Computed values

MnFe3CoNi in P4mm, (110) surface, 3.5 Å film / PBEsol (remark: doubtful: the run may have ended in a false, metastable or unconverged electronic or spin state) / surface energy: 3.0 J/m²
Co₃Mn₃Si₂ in R3m / r2SCAN / density of states within about 0.2 eV of the Fermi level: 0.252 states/eV per atom / spin polarisation near the Fermi level: 48.62 % / largest spin moment on one atom: 3.573 μB
ZnRh₉Nb₂ in P4/mmm, neutral niobium on the zinc site (Nb_Zn), 48-atom cell / HSE03 / density of states within about 0.4 eV of the Fermi level: 0.545 states/eV per atom
GaIn₂Mg₃(010) surface in Cmmm, 6.8 Å film / HSE06 (remark: doubtful: it includes the strain energy of another functional's geometry) / surface energy: 0.7 J/m²